monoclinic HfO2 in P21/c, Ca on Hf's site next to S on O's site, charge -1, spin 1/2, on the O site with 3 Hf at a mean 2.08 Å, about C1 symmetry, nucleus: O with 2 Hf at 1.97 to 2.03 Å and 1 Ca at 2.22 Å, 3.11 Å from the atom with the most spin by DD-PBE0 on HSE06 geometries (remark: this charge is never the stable one) -> ¹⁷O Fermi contact term -5.62 MHz, anisotropic part b of the ¹⁷O hyperfine interaction (A∥ = a_iso + 2b) -2.74 MHz, CQ(¹⁷O) -1.11 MHz, net spin within the atom's Voronoi cell 0.018 electrons
amorphous Si2N2O with 1.7 NH2, 3.4 OH and 3.4 NH per nm², reaction NH2* + N2H4 → NHNH2* + NH3 (surface group's replacement), 1.18 nm² cell by r²SCAN+rVV10 (remark: one patch of a glass that a learned potential made) -> zero-point energy correction to the activation barrier from the adsorbed state -0.12 eV, zero-point vibrational energy (ZPVE) correction to the transition state energy with respect to the isolated reactants 0.00 eV, ZPE correction to the pre-reaction adsorption energy 0.11 eV
AlH(CH₃)₂* → AlH(CH₃)* + CH₃* on Al-terminated θ-CuAl₂(001) with 9.6 preadsorbed Cl atoms per nm², 1.46 nm² of surface per periodic cell by harmonic transition-state theory on optB88-vdW//rev-vdW-DF2 (remark: the same calculation in rev-vdW-DF2 missed its lab check on clean surfaces' barriers; the surface itself rearranges; the layer rearranges into a higher form than its reference, and a lower one may exist; the layer has a lower arrangement that the search missed; the barrier may be too high, as the path starts above the reactants' lowest state; may include a further rebuilding of the surface) -> log₁₀ of the forward rate constant kf (s⁻¹) at 200 °C -3.5, log₁₀ of the forward rate constant kf (s⁻¹) at 300 °C -1.0, log₁₀ of the forward rate constant kf (s⁻¹) at 400 °C 0.8
InMe3 adsorbed on β-Si3N4(0001) with 6.0 Cl and 6.0 NH per nm², adsorbed without dissociation, 0.67/nm² by HSE06-D3//r²SCAN+rVV10 (remark: not checked against measurements; at best metastable, as a reacted form is lower in r2SCAN+rVV10) -> E_ads (negative for stable adsorption) -0.52 eV
Ni2Al3 in P-3m1, Sb on Ni's site by r²SCAN -> q_Bader(Sb) -1.63 e, Sb site moment, m(Sb) 0 μ_B, relaxation volume 17.8 Å3, nearest Sb–Al separation 2.58 Å, nearest Sb–Ni separation 2.68 Å
solid In2(C2H6NO)2(Et)4 (C2H6NO has SMILES NCC[O-]), molecular crystal, space group P21/c, Z = 2 in the primitive cell, hypothetical structure based on the Al analogue by rev-vdW-DF2 (remark: this method missed its lab check on differences between like compounds; melting and decomposition are ignored; this method overstates metal-organics' vapor pressures, on average over tenfold; this functional's sublimation energies depend on the pseudopotentials) -> decadic logarithm of the saturation pressure p_sat in Pa at 25 °C -3.6, decadic logarithm of the saturation pressure p_sat in Pa at 75 °C -0.6, decadic logarithm of the saturation pressure p_sat in Pa at 125 °C 1.7, decadic logarithm of the saturation pressure p_sat in Pa at 175 °C 3.5, temperature giving 1 Torr saturation vapor pressure over the solid 408 K
HCOO adsorbed on Mo(110) precovered with 2.9 (CH3)3CN per nm², 1.75 nm² cell by RPBE//rev-vdW-DF2 (remark: the same calculation in rev-vdW-DF2 missed its lab check on clean surfaces) -> reaction energy to form it from the gases H₂O, CH₄ and H₂ 1.55 eV
Al₂O₃ on (0001) GaN, O atom (bonded to 3 Al at 1.78 to 1.85 Å; 3.5 Å from the defect's centre; 1.4 Å into the amorphous Al2O3 from the interface at the N face (000-1) of GaN) at an N dangling bond (backed by three Ga) with O in place of the N (charge 0; 1.2 Å into the GaN from the interface at the N face (000-1) of GaN) in a stack by PBEsol ΔSCF on HSE06 geometries (remark: atoms' shifts narrowly missed their lab check; one small model of the interface; the glass has partly ordered) -> O 1s XPS peak shift toward higher binding energy from the average position inside the amorphous Al₂O₃ before the defect is introduced 0.60 eV, initial-state term of the O 1s XPS chemical shift, measured from the mean peak position within the amorphous Al₂O₃ layer of the model without the defect 0.75 eV, screening contribution to the O 1s binding-energy shift with respect to the average inside the a-Al₂O₃ without the defect -0.15 eV
OH-terminated α-cristobalite SiO₂(101) with 4.9 OH nm⁻² as single silanols, reaction O-InEt2* + H2O → O-InEt(OH)* + C2H6 (co-reactant's ligand exchange; following O-H* + InEt3 → O-InEt2* + C2H6; the grafted In is bonded to one O and one OH of the surface), calculated in a cell of 1.63 square nanometers by HSE06-D3(BJ)//r²SCAN+rVV10 -> calculated thin-slab Eg including surface states prior to reaction 5.28 eV, vacuum-aligned highest occupied eigenvalue of the initial slab -6.46 eV, slab LUMO energy relative to vacuum before the reaction step -1.17 eV, calculated electronic gap of the thin slab model with its surface states in the TS structure 5.80 eV, calculated band gap of the thin slab after the reaction step (surface states included, any gas-phase product removed) 5.84 eV, position of the slab's highest filled level on the vacuum scale following the reaction and release of any volatile product -7.70 eV
interstitial H in non-crystalline In-Sn oxide of metal ratio In:Sn = 5:1, sample #4 (155 atoms), Fermi level at the CBM, relative to ½H₂ by HSE06 (remark: a learned potential made the glass; the activation energy is too high, to judge by measurements on In-Ga-Zn oxides) -> E_form,min + E_mig (long-range), charge +1 -0.37 eV
sapphire (aluminum(III) oxide), interstitial cobalt atom, charge +2, spin 3/2, about Ci symmetry, nucleus: O with 4 Al at 1.90 to 2.09 Å and 1 Co at 1.98 Å, 1.98 Å from the atom with the most spin, mean of 2 alike by HSE06 -> p contribution to the site's PAW-sphere spin magnetisation 0.052 electrons
AlH2Cl adsorbed on Al/Ru-terminated RuAl(110) by r²SCAN+rVV10//rev-vdW-DF2 (remark: the same calculation in rev-vdW-DF2 missed its lab check on binding energies; the slab's lower magnetic state isn't used) -> harmonic-oscillator adsorption free energy at 10 Pa, 200 °C -3.13 eV, harmonic-oscillator adsorption free energy at 10 Pa, 300 °C -2.89 eV, harmonic-oscillator adsorption free energy at 10 Pa, 400 °C -2.65 eV
hexagonal V₂AlC (vanadium aluminium carbide) in No. 194, B bound to the Al vacancy by r²SCAN (remark: not checked against measurements) -> log₁₀ cv for 50% B trapping at 100 °C (cv in vacancies per host atom) -37.3, log₁₀ cv for 50% B trapping at 400 °C (cv in vacancies per host atom) -21.4, log₁₀ cv for 50% B trapping at 800 °C (cv in vacancies per host atom) -14.1
a-GaZnO (Ga:Zn = 1:2), H atom (neighbours Zn at 1.60 Å (which has 4 O), Zn at 1.97 Å (4 O); nearest O at 2.40 and 2.69 Å) at interstitial H (charge -1; as H on metal; nearest metals Zn at 1.6 Å, Zn at 2.0 Å, Zn at 2.4 Å, Ga at 2.5 Å and Ga at 2.9 Å) by r²SCAN (remark: such values missed their lab check, which had only other elements; a learned potential made the glass; usually not the lowest form at this charge; includes a lasting rearrangement of the glass) -> nuclear quadrupole coupling constant C_Q of ²H 0.055 MHz, ηQ 0.30
SiI₂OC(CH₃)(CHC(CH₃)(O))(ads) → acac(ads) + SiI₂(ads) on NiSi(010) with Ni/Si termination (axes b < a < c), acac: acetylacetonate by RPBE//rev-vdW-DF2 (remark: the saddle has no imaginary mode on a rigid slab; the barrier may be too low, as DFT didn't follow the whole path; may include a sideways shift of the top layer, which this method favours) -> reaction barrier measured from the adsorbed reactant 1.16 eV
zincblende carborundum, complex of a vacant silicon site and phosphorus replacing silicon, 3C polytype, charge -1, spin 1, about Cs symmetry, nucleus: Si with 4 C at 1.82 to 1.91 Å, 3.67 Å from the atom with the most spin by r²SCAN on HSE06 geometries -> net spin within the atom's Voronoi cell 0.001 electrons
tetragonal Ti₂N (dititanium nitride) in No. 136, I bound to the Ti vacancy, I at Ti vacancy, 8 Ti and 2 N neighbours, host N displaced off lattice sites, vacancy formation included, I2 gas and elemental Ti references by r²SCAN (remark: not checked against measurements) -> solution energy E_sol excluding zero-point energy 5.24 eV, ZPE-corrected solution energy 5.26 eV
clean TiN(100) slab, surface Ti atom (bonded to H and 5 N; 0.1 Å above the adsorbate-free surface's top heavy atom) beside the adsorbed product of the step H2S → SH* + H* (H2S dissociates at a bond to H), 0.86 nm⁻² coverage by RPBE ΔSCF on r²SCAN+rVV10 geometries (remark: its lab check passed, but had no case like this; the product may have lower forms) -> ΔBE(Ti 2p3/2) vs. the substrate peak 0.19 eV
rhombohedral LaAlO3 in R-3c, C on La's site by DD-RSH-CAM -> nearest-neighbour C–O distance, charge state -3 1.60 Å, distance of the C atom from the lattice site, charge -3 1.30 Å
Nb adatom on a free-standing 1T-PtS₂ monolayer with a nearest-neighbour S divacancy across the layer, one vacancy in the top and one in the bottom face by rev-vdW-DF2 on r²SCAN+rVV10 geometries (remark: not checked against measurements; may not be converged; the empty opening is metastable; at its deepest site the atom has taken the place of one Pt, which it pushed off; a lower state that displaces an atom of the sheet isn't counted) -> energy barrier for passing through the monolayer from its lowest-energy site 1.70 eV
perovskite CaTiO3 with 2 Ba for Ca and 2 Zr for Ti in 8 formula units, one quasi-random cell, stress-free, space group Cc, pseudocubic axes a ≤ b ≤ c by r²SCAN+rVV10 (remark: not checked against measurements) -> cell parameter a 3.903 Å, b-axis lattice constant 3.903 Å, cell parameter along the c axis 3.973 Å, volume per formula unit 60.51 Å3
clean c-TaN(100) with a distorted structure, Si atom (bonded to 2 H and N, and to N of the surface) of intact adsorbed trisilylamine, 0.65 nm⁻² coverage by PBEsol ΔSCF on r²SCAN+rVV10 geometries (remark: not checked against measurements; the thin slab distorts; the surface is metastable, as it has a lower form; the slab is probably too thin, so it may be 0.4 eV off; at best metastable, as a reacted form is lower; a bond of the surface opens) -> ΔBE(Si 2p3/2) vs. Si bonded to 3 H and N in SiH₃(NSi₂H₆)(g) (adsorbate-free surface work function added) -2.20 eV
C-substituted GaP (F-43m, Ga-site dopant fraction 6.25%, dopant concentration 1.5×10²¹ cm⁻³), periodic dopants in the neutral charge state, lattice vectors of the r2SCAN-relaxed undoped host, spin-orbit effects omitted by HSE06 on r²SCAN geometries (remark: not checked against measurements; the conduction band edge is ill-defined) -> doping-induced shift ΔE of the lowest sublevel of the split CB edge for minority-spin electrons -0.381 eV, spectral weight of the lowest minority-spin CBM-derived level 27 %, ΔE_CBM (doped − undoped, 2nd-lowest sublevel, minority spin) -0.008 eV, spectral weight of the 2nd-lowest sublevel of the split CB edge for minority spin 55 %, doping-induced shift of the third-lowest level into which the conduction band edge splits, minority spin 0.336 eV, third-lowest split CB-edge level spectral weight, minority spin 8 %
cubic gallium monoarsenide, complex of selenium replacing arsenic and carbon replacing arsenic, most favourable atomic arrangement for each defect charge by HSE06 -> defect relaxation volume for q = 0 -25.0 Å3, (dE_f/dε_∥)_min over orientations, (001) biaxial strain, tension positive, q = 0 122 meV/%, max. slope of formation energy vs. (001) biaxial tensile strain across orientational variants of the defect, charge 0 133 meV/%, strain sensitivity of the defect formation energy under [110] uniaxial tensile stress, signed minimum over orientations (q = 0) 52 meV/%, strain derivative of the defect formation energy for uniaxial stress along [110] (tensile strain positive), charge state 0, maximum over defect orientations 68 meV/%